DFT results

## spinel CuAl5S8, S_{Al}[0] defect (6-fold site), 28-atom simulation cell, with respect to the elemental phases
PBE results
E_f: 4.95 eV

## tetragonal Ba2NbSnO6 [P4/mmm, tetragonal], Vac_{O}[0] defect (next to 2 Sn), 30-atom simulation cell, with respect to the elemental phases
optB88-vdW results
E_f: 3.09 eV

## α-quartz GeO2 [P3121, trigonal], Vac_{O}[0] defect, Ge-rich limit, 27-atom supercell
revPBE results
remark: doubtful: it includes the strain energy of another functional's geometry
E_f: 0.47 eV

## B2 CoAl [Pm-3m, cubic], Vac_{Al}[0] defect, Al-rich limit, 32-atom supercell
PBE results
remark: doubtful: it includes the strain energy of another functional's geometry
E_f: 2.89 eV

## In2AlP3 [P3m1], neutral In vacancy (site 2 of 2), 24-atom cell, from the pure elements
SevenNet-l3i5 (machine-learned potential) results
E_f: 2.96 eV

## hexagonal InAlO3 [P63/mmc, hexagonal], In_{Al}[0] defect, 30-atom simulation cell, with respect to the elemental phases
PBEsol+D3(BJ) results
remark: doubtful: it includes the strain energy of another functional's geometry
E_f: 3.96 eV

## orthorhombic CuBiSCl2 [Cmcm, orthorhombic], Vac_{S}[0] defect, 30-atom simulation cell, with respect to the elemental phases
MACE-MPA-0+D3(BJ) (machine-learned potential) results
E_f: 2.93 eV

## monoclinic GaAl2AsSb2 [Cm, monoclinic], Ga_{Sb}[0] defect, 30-atom simulation cell, with respect to the elemental phases
PBEsol results
E_f: 1.75 eV

## Li4GeO4 [Cmcm], neutral Ge vacancy, 36-atom cell, from the pure elements
SevenNet-l3i5 (machine-learned potential) results
E_f: 11.98 eV

## cubic Ti3AlN4 [P-43m, cubic], Vac_{Al}[0] defect, 32-atom simulation cell, with respect to the elemental phases
PET-OMAD-S (machine-learned potential) results
E_f: 2.60 eV

## Cu6AlSn [Pmm2], neutral Cu vacancy (site 2 of 4), 32-atom cell, from the pure elements
r²SCAN results
E_f: 0.70 eV

## Ta2O5 [C2/m], neutral Ta vacancy, 28-atom cell, O-rich
PBEsol results
remark: doubtful: it includes the strain energy of another functional's geometry
E_f: 8.24 eV